Relaxed structures from a DFT study of the reaction I* + H* → HI(g) (recombinative desorption) at neighbouring atoms of two dimers in one row (Si-I and Ge-H) on otherwise H-covered Si(001)-2×1

They can include metastable forms, forms that only their symmetry keeps from distorting, and reference structures, such as a clean host or a free molecule. Many lattices were held, and may come from another functional. Learned potentials proposed many of the starting structures, and made any amorphous part.

A slab (1 Ge, 47 H, 1 I and 111 Si atoms), relaxed in r2SCAN+rVV10 with the first 64 atoms held:
160
Lattice="15.3748 0 0 0 15.3748 0 0 0 25" pbc="T T F"
H 1.922 0.789 6
H 5.766 0.789 6
H 9.609 0.789 6
H 13.453 0.789 6
H 1.922 3.055 6
H 5.766 3.055 6
H 9.609 3.055 6
H 13.453 3.055 6
H 1.922 4.633 6
H 5.766 4.633 6
H 9.609 4.633 6
H 13.453 4.633 6
H 1.922 6.899 6
H 5.766 6.899 6
H 9.609 6.899 6
H 13.453 6.899 6
H 1.922 8.476 6
H 5.766 8.476 6
H 9.609 8.476 6
H 13.453 8.476 6
H 1.922 10.742 6
H 5.766 10.742 6
H 9.609 10.742 6
H 13.453 10.742 6
H 1.922 12.32 6
H 5.766 12.32 6
H 9.609 12.32 6
H 13.453 12.32 6
H 1.922 14.586 6
H 5.766 14.586 6
H 9.609 14.586 6
H 13.453 14.586 6
Si 1.922 1.922 6.968
Si 5.766 1.922 6.968
Si 9.609 1.922 6.968
Si 13.453 1.922 6.968
Si 1.922 5.766 6.968
Si 5.766 5.766 6.968
Si 9.609 5.766 6.968
Si 13.453 5.766 6.968
Si 1.922 9.609 6.968
Si 5.766 9.609 6.968
Si 9.609 9.609 6.968
Si 13.453 9.609 6.968
Si 1.922 13.453 6.968
Si 5.766 13.453 6.968
Si 9.609 13.453 6.968
Si 13.453 13.453 6.968
Si 0 1.922 8.327
Si 3.844 1.922 8.327
Si 7.687 1.922 8.327
Si 11.531 1.922 8.327
Si 0 5.766 8.327
Si 3.844 5.766 8.327
Si 7.687 5.766 8.327
Si 11.531 5.766 8.327
Si 0 9.609 8.327
Si 3.844 9.609 8.327
Si 7.687 9.609 8.327
Si 11.531 9.609 8.327
Si 0 13.453 8.327
Si 3.844 13.453 8.327
Si 7.687 13.453 8.327
Si 11.531 13.453 8.327
Si 3.876 0 9.682
Si 7.656 0 9.683
Si 11.564 0 9.682
Si 15.343 0 9.682
Si 3.874 3.843 9.681
Si 7.654 3.844 9.682
Si 11.566 3.843 9.681
Si 15.343 3.844 9.682
Si 3.874 7.687 9.681
Si 7.655 7.688 9.682
Si 11.565 7.687 9.681
Si 15.343 7.687 9.682
Si 3.875 11.531 9.683
Si 7.654 11.531 9.683
Si 11.562 11.531 9.684
Si 15.342 11.531 9.682
Si 1.922 -0.001 10.954
Si 1.922 3.843 10.955
Si 9.611 3.84 10.95
Si 1.921 7.686 10.956
Si 9.611 7.687 10.952
Si 1.921 11.529 10.955
Si 9.607 11.531 10.958
Si 9.611 15.372 10.956
Si 5.765 0 11.121
Si 13.454 0.001 11.121
Si 5.763 3.841 11.119
Si 13.454 3.843 11.121
Si 5.763 7.686 11.119
Si 13.454 7.686 11.121
Si 5.765 11.532 11.122
Si 13.453 11.531 11.122
Si 1.922 1.921 12.268
Si 9.61 1.921 12.267
Si 1.922 5.764 12.269
Si 9.615 5.764 12.261
Si 1.921 9.608 12.269
Si 9.611 9.606 12.27
Si 1.92 13.452 12.268
Si 9.608 13.452 12.273
Si 5.765 1.922 12.522
Si 13.454 1.922 12.522
Si 5.756 5.763 12.516
Si 13.456 5.764 12.521
Si 5.755 9.607 12.518
Si 13.455 9.608 12.52
Si 5.763 13.454 12.523
Si 13.453 13.454 12.522
Si 7.791 5.743 13.74
Si 7.786 9.601 13.747
Si 0.11 1.921 13.761
Si 3.734 1.921 13.761
Si 7.797 1.927 13.758
Si 11.421 1.922 13.76
Si 0.11 5.764 13.761
Si 3.732 5.765 13.765
Si 11.425 5.761 13.759
Si 0.109 9.608 13.761
Si 3.73 9.606 13.766
Si 11.427 9.607 13.763
Si 0.109 13.453 13.761
Si 3.732 13.451 13.761
Si 7.793 13.471 13.76
Si 11.424 13.453 13.764
Si 8.408 7.671 14.927
Si 0.718 -0.001 14.979
Si 3.126 -0.001 14.978
Si 8.404 0.011 14.98
Si 10.812 0.002 14.98
Si 0.718 3.842 14.979
Si 3.127 3.842 14.981
Si 8.405 3.842 14.981
Si 10.812 3.842 14.979
Si 0.717 7.686 14.979
Si 3.126 7.685 14.986
Si 10.818 7.682 14.976
Si 0.717 11.53 14.978
Si 3.126 11.53 14.981
Ge 8.402 11.529 15.025
Si 10.847 11.529 14.989
H 7.868 0.009 16.373
H 11.346 0.004 16.374
H 0.182 3.841 16.372
H 3.661 3.841 16.374
H 7.86 3.85 16.369
H 11.346 3.845 16.373
H 0.179 7.685 16.371
H 3.655 7.685 16.38
H 11.309 7.68 16.385
H 0.181 11.529 16.371
H 3.659 11.53 16.374
H 11.392 11.527 16.378
H 0.182 15.373 16.372
H 3.659 15.373 16.372
H 7.842 11.518 16.455
I 7.46 7.647 17.219
